Calculated properties

Ti₂ZnN, (10-10) film, thickness of about 13 Å, with substitution of the outermost Ti by Hf
functional: DFT (PBEsol)
mean distance to the closest neighbouring atom: 2.200 Å
thickness excluding van der Waals radii: 11.68 Å
dNN between a substituted site and the rest of the film: 2.130 Å

ZrTiO₄ (zirconium titanate) [P2/c, No. 13], (010) face, film 15.4 angstroms in thickness
functional: DFT (PBEsol)
mean distance to the closest neighbouring atom: 1.912 Å
height difference between the highest and lowest nuclei in the film: 14.71 Å
shortest nearest-neighbor distance: 1.818 Å

La₃PSe₂ [C2/m, No. 12], (010) face, film 12.7 angstroms in thickness
functional: DFT (r2SCAN)
mean distance to the closest neighbouring atom: 2.964 Å
height difference between the highest and lowest nuclei in the film: 10.77 Å
shortest nearest-neighbor distance: 2.911 Å

WMoS₄ [Cm, No. 8], sheet, 1 layer thick
functional: r2SCAN+D3(BJ)
mean distance to the closest neighbouring atom: 2.402 Å
thickness excluding van der Waals radii: 3.118 Å
a-axis lattice constant: 3.172 Å
lattice parameter b: 5.496 Å

Ca3Mg2In3 [Immm], (010) surface, 4.9 Å film
functional: DFT (r2SCAN)
mean distance to the closest neighbouring atom: 3.062 Å
height difference between the highest and lowest nuclei in the film: 4.140 Å
shortest nearest-neighbor distance: 2.913 Å

KLaNb₂O₆ [I4̄2m, No. 121], (100) face, film 5.6 angstroms in thickness
functional: DFT (r2SCAN)
mean distance to the closest neighbouring atom: 2.040 Å
height difference between the highest and lowest nuclei in the film: 4.893 Å
shortest nearest-neighbor distance: 1.886 Å

V₃Se₄ [C2/m, No. 12], (110) face, film 6.4 angstroms in thickness
functional: DFT (PBEsol)
remark: not the ground state
mean distance to the closest neighbouring atom: 2.373 Å
height difference between the highest and lowest nuclei in the film: 5.751 Å
shortest nearest-neighbor distance: 2.328 Å

CuGa₂Te₄ [I4̄2m, No. 121], (101) face, film 5.2 angstroms in thickness
functional: DFT (r2SCAN)
mean distance to the closest neighbouring atom: 2.529 Å
height difference between the highest and lowest nuclei in the film: 4.187 Å
shortest nearest-neighbor distance: 2.494 Å

LaCu₂Zn₄ [I4/mmm, No. 139], (101) face, film 12.1 angstroms in thickness
functional: DFT (r2SCAN)
mean distance to the closest neighbouring atom: 2.574 Å
height difference between the highest and lowest nuclei in the film: 10.94 Å
shortest nearest-neighbor distance: 2.440 Å

Mn₂CoZn [F4̄3m, No. 216], (110) face, film 6.0 angstroms in thickness
functional: DFT (PBEsol)
remark: doubtful
mean distance to the closest neighbouring atom: 2.363 Å
height difference between the highest and lowest nuclei in the film: 4.492 Å
shortest nearest-neighbor distance: 2.197 Å

NpSeO5 [P21/m], sheet, 2 layers
functional: rVV10
remark: doubtful: the run may have ended in a false, metastable or unconverged electronic or spin state
mean distance to the closest neighbouring atom: 1.760 Å
thickness excluding van der Waals radii: 8.717 Å
mean interlayer distance: 5.300 Å

MoCo₂Pt, (100) film, thickness of about 7 Å, with substitution of the outermost Co by Rh
functional: DFT (PBEsol)
mean distance to the closest neighbouring atom: 2.516 Å
thickness excluding van der Waals radii: 5.670 Å
dNN between a substituted site and the rest of the film: 2.502 Å

Ca₃RhGa₃Ge₂ [P6̄2m, No. 189], (101̄0) face, film 17.8 angstroms in thickness
functional: DFT (r2SCAN)
mean distance to the closest neighbouring atom: 2.732 Å
height difference between the highest and lowest nuclei in the film: 16.91 Å
shortest nearest-neighbor distance: 2.635 Å

LaScPd₂ [P4/mmm, No. 123], (110) face, film 9.5 angstroms in thickness
functional: DFT (r2SCAN)
mean distance to the closest neighbouring atom: 2.782 Å
height difference between the highest and lowest nuclei in the film: 7.858 Å
shortest nearest-neighbor distance: 2.650 Å

Rh₃Pt [P6₃/mmc, No. 194], (0001) face, film 4.4 angstroms in thickness
functional: DFT (r2SCAN)
mean distance to the closest neighbouring atom: 2.647 Å
height difference between the highest and lowest nuclei in the film: 2.312 Å
shortest nearest-neighbor distance: 2.625 Å

LiNbO3-type magnesium titanium trioxide [R3c, No. 161], (112̄0) face, film 10.1 angstroms in thickness
functional: hybrid DFT (HSE06)
mean distance to the closest neighbouring atom: 1.868 Å
height difference between the highest and lowest nuclei in the film: 9.413 Å
shortest nearest-neighbor distance: 1.710 Å

SrMg₂Ag [Cmcm, No. 63], (001) face, film 16.9 angstroms in thickness
functional: DFT (r2SCAN)
mean distance to the closest neighbouring atom: 2.934 Å
height difference between the highest and lowest nuclei in the film: 15.68 Å
shortest nearest-neighbor distance: 2.774 Å

ScAlGe [P4/nmm, No. 129], (100) face, film 3.9 angstroms in thickness
functional: DFT (r2SCAN)
mean distance to the closest neighbouring atom: 2.651 Å
height difference between the highest and lowest nuclei in the film: 2.264 Å
shortest nearest-neighbor distance: 2.607 Å

In₂Se (diindium selenide) [P6₃/mmc, No. 194], (0001) face, film 5.6 angstroms in thickness
functional: DFT (r2SCAN)
mean distance to the closest neighbouring atom: 3.004 Å
height difference between the highest and lowest nuclei in the film: 3.632 Å
shortest nearest-neighbor distance: 3.004 Å

BaFeSi₃ [I4mm, No. 107], (100) face, film 6.4 angstroms in thickness
functional: DFT (PBEsol)
mean distance to the closest neighbouring atom: 2.494 Å
height difference between the highest and lowest nuclei in the film: 4.682 Å
shortest nearest-neighbor distance: 2.218 Å

Ba₃Y₂O₆ [I4/mmm, No. 139], (101) face, film 8.5 angstroms in thickness
functional: DFT (r2SCAN)
mean distance to the closest neighbouring atom: 2.276 Å
height difference between the highest and lowest nuclei in the film: 7.952 Å
shortest nearest-neighbor distance: 2.108 Å

Ir₂CoPt [P4mm, No. 99], (110) face, film 3.8 angstroms in thickness
functional: DFT (PBEsol)
mean distance to the closest neighbouring atom: 2.481 Å
height difference between the highest and lowest nuclei in the film: 1.925 Å
shortest nearest-neighbor distance: 2.430 Å

TaWAu [P4/nmm], (100) surface, 8.2 Å film
functional: DFT (r2SCAN)
mean distance to the closest neighbouring atom: 2.719 Å
height difference between the highest and lowest nuclei in the film: 6.988 Å
shortest nearest-neighbor distance: 2.637 Å

PdGeBi [C2/m, No. 12], (100) face, film 4.4 angstroms in thickness
functional: DFT (r2SCAN)
mean distance to the closest neighbouring atom: 2.573 Å
height difference between the highest and lowest nuclei in the film: 2.330 Å
shortest nearest-neighbor distance: 2.462 Å

TaRh₄Al₅ [P4/mmm, No. 123], (110) face, film 8.3 angstroms in thickness
functional: DFT (r2SCAN)
mean distance to the closest neighbouring atom: 2.537 Å
height difference between the highest and lowest nuclei in the film: 6.478 Å
shortest nearest-neighbor distance: 2.474 Å

NaGeBiTe₃ [P3m1, No. 156], (112̄0) face, film 4.3 angstroms in thickness
functional: hybrid DFT (HSE06)
mean distance to the closest neighbouring atom: 2.830 Å
height difference between the highest and lowest nuclei in the film: 2.361 Å
shortest nearest-neighbor distance: 2.704 Å

Ti₃Co₂Ga₃ [P6̄2m, No. 189], (101̄0) face, film 11.4 angstroms in thickness
functional: DFT (r2SCAN)
mean distance to the closest neighbouring atom: 2.461 Å
height difference between the highest and lowest nuclei in the film: 10.20 Å
shortest nearest-neighbor distance: 2.336 Å

RhPd₃As₈ [R3̄, No. 148], (0001) face, film 6.9 angstroms in thickness
functional: DFT (r2SCAN)
mean distance to the closest neighbouring atom: 2.492 Å

W₂Co₃Ni₃ [R32, No. 155], (101̄0) face, film 7.7 angstroms in thickness
functional: DFT (r2SCAN)
remark: doubtful
mean distance to the closest neighbouring atom: 2.386 Å
height difference between the highest and lowest nuclei in the film: 6.640 Å
shortest nearest-neighbor distance: 2.313 Å

BaRu₂Ge₂ [Fddd, No. 70], (100) face, film 9.5 angstroms in thickness
functional: DFT (r2SCAN)
mean distance to the closest neighbouring atom: 2.573 Å
height difference between the highest and lowest nuclei in the film: 7.941 Å
shortest nearest-neighbor distance: 2.340 Å

InAlPSb [Cc, No. 9], (010) face, film 12.7 angstroms in thickness
functional: hybrid DFT (HSE06)
mean distance to the closest neighbouring atom: 2.487 Å
height difference between the highest and lowest nuclei in the film: 11.52 Å
shortest nearest-neighbor distance: 2.337 Å

BaAuSn3 [I4mm], (100) surface, 7.5 Å film
functional: DFT (r2SCAN)
mean distance to the closest neighbouring atom: 2.927 Å
height difference between the highest and lowest nuclei in the film: 5.241 Å
shortest nearest-neighbor distance: 2.667 Å